formula; space group; theory; formation energy from the elements [eV per atom]
intermetallic SrPdInGa3; Cmcm, orthorhombic; PET-OMat-S (machine-learned potential); -0.47